{"compound": "bare W(110)", "system": "reaction Hf(OtBu)4 → Hf(OtBu)3* + OtBu* (Hf(OtBu)4 = tetrakis(tert-butoxo)hafnium) at a full inhibitor layer of butanal (bound by butanal → C4H7O* + ½ H2; 4.0 per nm²), 1.48 nm² cell, gas at 10 Pa", "method": "transition-state theory on optB88-vdW//r2SCAN+rVV10", "remark": "not checked against measurements; from a constrained structure, not a true saddle; with estimated vibrations", "log k (base 10, k in s⁻¹) for the surface reaction from the adsorbed state at 250 °C": -40.6}
{"compound": "amorphous SiO₂ with 4.1×10¹⁴ OH/cm²", "system": "reaction [C4H12NSi]* + Ru(C6H6)(chd) → [C4H12NSi]Ru(C6H6)* + chd (Ru(C6H6)(chd) = (benzene)(1,3-cyclohexadiene)ruthenium) at a full inhibitor layer of bis(dimethylamino)dimethylsilane (bound by SiMe2(NMe2)2 + H* → SiC4H12N* + C2H7N; 2.1 per nm²), 10 Pa gas pressure, 1.45 nm² cell", "method": "transition-state theory on HSE06-D3(BJ)//r2SCAN+rVV10", "remark": "not checked against measurements; from a constrained structure, not a true saddle; one patch of a glass that a learned potential made; the slab has a lower form; the true top may be higher; with estimated vibrations", "log k (base 10, k in s⁻¹) for the surface reaction from the adsorbed state at 250 °C": -20.4}
{"compound": "amorphous HfO₂ with 6.7×10¹⁴ OH/cm²", "system": "reaction O-[C4H12NSi]* + Hf(MeCp)2Me2 → O-Hf(MeCp)2Me* + [C4H12NSi]Me (Hf(MeCp)2Me2 = dimethylbis(methylcyclopentadienyl)hafnium) at a full inhibitor layer of bis(dimethylamino)dimethylsilane (bound by SiMe2(NMe2)2 + H* → SiC4H12N* + C2H7N; 1.7 per nm²), less one molecule per cell,, 10 Pa gas pressure, 1.19 nm² cell", "method": "transition-state theory on rev-vdW-DF2//r2SCAN+rVV10", "remark": "not checked against measurements; an unconfirmed saddle; one patch of a glass that a learned potential made; other bonds change too; with estimated vibrations", "log k (base 10, k in s⁻¹) for the surface reaction from the adsorbed state at 250 °C": -16.1}
{"compound": "a-Si₃N₄ with 4.3 NH₂/nm² and 4.3 NH/nm²", "system": "reaction [C2H3O2]* + Mo(NtBu)2(NMe2)2 → NMe2* + [C2H3O2]Mo(NtBu)2(NMe2) (Mo(NtBu)2(NMe2)2 = bis(tert-butylimido)bis(dimethylamido)molybdenum) at a full inhibitor layer of acetic acid (bound by AcOH + NH2* → C2H3O2* + NH3; 4.3 per nm²), 10 Pa gas pressure, 1.16 nm² cell", "method": "transition-state theory on optB88-vdW//r2SCAN+rVV10", "remark": "not checked against measurements; an unconfirmed saddle; crowded by its periodic images; its edge-sharing tetrahedra may be unusually reactive; one patch of a glass that a learned potential made; other bonds change too; the slab has a lower form; with estimated vibrations", "log k (base 10, k in s⁻¹) for the surface reaction from the adsorbed state at 250 °C": -11.7}
{"compound": "bare Mo(110)", "system": "reaction Hf(NMe2)4 → Hf(NMe2)3* + NMe2* (Hf(NMe2)4 = tetrakis(dimethylamido)hafnium) at a full inhibitor layer of butanethiol (bound by BuSH → C4H9S* + ½ H2; 5.9 per nm²), less one molecule per cell,, 1.54 nm² cell, gas at 10 Pa", "method": "transition-state theory on optB88-vdW//r2SCAN+rVV10", "remark": "not checked against measurements; a surface atom is drawn up, over an unknown barrier; from a constrained structure, not a true saddle; with estimated vibrations", "log k (base 10, k in s⁻¹) for the surface reaction from the adsorbed state at 250 °C": -49.9}
{"compound": "bare Co(0001) slab", "system": "reaction [C4H7O]* + Ru(EtCp)2 → EtCp* + [C4H7O]Ru(EtCp)* (Ru(EtCp)2 = bis(ethylcyclopentadienyl)ruthenium) at a full inhibitor layer of butanal (bound by butanal → C4H7O* + ½ H2; 6.1 per nm²), less one molecule per cell,, 10 Pa gas pressure, 1.47 nm² cell", "method": "transition-state theory on rev-vdW-DF2//r2SCAN+rVV10", "remark": "not checked against measurements; a structure isn't fully relaxed; from a constrained structure, not a true saddle; the reference layer relaxed to a lower form; with estimated vibrations", "log k (base 10, k in s⁻¹) for the surface reaction from the adsorbed state at 250 °C": -44.8}
{"compound": "amorphous Ta₂O₅ with 4.7×10¹⁴ OH/cm²", "system": "reaction Hf(OtBu)4 → Hf(OtBu)3* + OtBu* (Hf(OtBu)4 = tetrakis(tert-butoxo)hafnium), 10 Pa gas pressure, 1.27 nm² cell", "method": "transition-state theory on ωB97M-V//r2SCAN+rVV10", "remark": "r2SCAN+rVV10 missed its lab check on sticking probabilities; crowded by its periodic images; one patch of a glass that a learned potential made; the slab has a lower form; with estimated vibrations", "log k (base 10, k in s⁻¹) for the surface reaction from the adsorbed state at 250 °C": 4.4}
{"compound": "hydroxylated monoclinic ZrO₂(1̄11) facet bearing 4.5 bridging OH groups per square nanometer", "system": "reaction C3H9Si* + H2 → C3H10Si + H* at a full inhibitor layer of (dimethylamino)trimethylsilane (bound by SiMe3(NMe2) + H* → SiC3H9* + C2H7N; 3.0 per nm²), 10 Pa gas pressure, 1.33 nm² cell", "method": "transition-state theory on rev-vdW-DF2//r2SCAN+rVV10", "remark": "r2SCAN+rVV10 missed its lab check on layers' densities and losses; with estimated vibrations", "log k (base 10, k in s⁻¹) for the surface reaction from the adsorbed state at 250 °C": -11.3}
{"compound": "amorphous TiO₂ with 4.1×10¹⁴ OH/cm²", "system": "reaction [C5H7O2]* + MoO2Cl2 → Cl* + [C5H7O2]MoO2Cl* at a full inhibitor layer of acetylacetone (enol) (bound by Hacac + OH* → C5H7O2* + H2O; 2.0 per nm²), less one molecule per cell,, 10 Pa gas pressure, 1.46 nm² cell", "method": "transition-state theory on optB88-vdW//r2SCAN+rVV10", "remark": "not checked against measurements; one patch of a glass that a learned potential made; with estimated vibrations", "log k (base 10, k in s⁻¹) for the surface reaction from the adsorbed state at 400 °C": 5.0}
{"compound": "amorphous MoO₃ with 4.1 OH/nm² (model of the native oxide on Mo)", "system": "reaction O-H* + MoO2(acac)2 → O-MoO(OH)(acac)2* (MoO2(acac)2 = bis(acetylacetonato)dioxomolybdenum), 10 Pa gas pressure, 1.46 nm² cell", "method": "transition-state theory on HSE06-D3(BJ)//r2SCAN+rVV10", "remark": "r2SCAN+rVV10 missed its lab check on sticking probabilities; an upper limit; from a constrained structure, not a true saddle; one patch of a glass that a learned potential made; with estimated vibrations", "log k (base 10, k in s⁻¹) for the surface reaction from the adsorbed state at 250 °C": 2.3}
{"compound": "bare Cu(111)", "system": "reaction [C8H20NSi]* + HfCl4 → Cl* + [C8H20NSi]HfCl3* at a full inhibitor layer of butyl(dimethylamino)dimethylsilane (bound by SiMe2(nBu)(NMe2) → SiC8H20N* + ½ H2; 1.3 per nm²), 1.48 nm² cell, gas at 10 Pa", "method": "transition-state theory on optB88-vdW//r2SCAN+rVV10", "remark": "not checked against measurements; with estimated vibrations", "log k (base 10, k in s⁻¹) for the surface reaction from the adsorbed state at 250 °C": 2.1}
{"compound": "amorphous Al2O3 with 7.2 OH per nm²", "system": "reaction HBpin → B(pin)* + H* (HBpin = pinacolborane), 1.11 nm² cell, gas at 10 Pa", "method": "transition-state theory on rev-vdW-DF2//r2SCAN+rVV10", "remark": "this method missed its lab check on sticking probabilities; includes a surface proton's move; one patch of a glass that a learned potential made; the slab has a lower form; with estimated vibrations", "log k (base 10, k in s⁻¹) for the surface reaction from the adsorbed state at 250 °C": 5.8}
{"compound": "bare Ru(0001)", "system": "reaction Hf(NMe2)4 → Hf(NMe2)3* + NMe2* (Hf(NMe2)4 = tetrakis(dimethylamido)hafnium) at a full inhibitor layer of acetylacetone (enol) (bound by Hacac → C5H7O2* + ½ H2; 2.5 per nm²), less one molecule per cell,, 1.57 nm² cell, gas at 10 Pa", "method": "transition-state theory on rev-vdW-DF2//r2SCAN+rVV10", "remark": "not checked against measurements; from a constrained structure, not a true saddle; the inhibitors move aside, over an unknown barrier; with estimated vibrations", "log k (base 10, k in s⁻¹) for the surface reaction from the adsorbed state at 250 °C": -6.8}
{"compound": "AlN(0001) with every outermost Al atom capped, 75% by NH₂ and 25% by NH₃", "system": "reaction N-H* + Ru(PhEt)(Et-chd) → N-Ru(Et-chd)(PhEt·H)* (Ru(PhEt)(Et-chd) = (1-ethyl-1,4-cyclohexadiene)(ethylbenzene)ruthenium), 10 Pa gas pressure, 1.00 nm² cell", "method": "transition-state theory on optB88-vdW//r2SCAN+rVV10", "remark": "r2SCAN+rVV10 missed its lab check on sticking probabilities; a lower path may exist; crowded by its periodic images; the polar slab has an unscreened field; with estimated vibrations", "log k (base 10, k in s⁻¹) for the surface reaction from the adsorbed state at 250 °C": -18.6}
{"compound": "pristine TiN(100)", "system": "reaction Mo(MeCp)(CO)2(NO) → Mo(MeCp)(CO)2* + NO* (Mo(MeCp)(CO)2(NO) = dicarbonyl(methylcyclopentadienyl)(nitrosyl)molybdenum), 10 Pa gas pressure, 1.16 nm² cell", "method": "transition-state theory on rev-vdW-DF2//r2SCAN+rVV10", "remark": "this method missed its lab check on sticking probabilities; a structure isn't fully relaxed; with estimated vibrations", "log k (base 10, k in s⁻¹) for the surface reaction from the adsorbed state at 250 °C": -2.6}
{"compound": "H-terminated Ge(100)-(2×1), one H per surface dimer atom", "system": "reaction Ge2H6 → GeH2(GeH3)* + H*, 10 Pa gas pressure, 1.28 nm² cell", "method": "transition-state theory on rev-vdW-DF2//r2SCAN+rVV10", "remark": "this method missed its lab check on sticking probabilities; with estimated vibrations", "log k (base 10, k in s⁻¹) for the surface reaction from the adsorbed state at 250 °C": -2.5}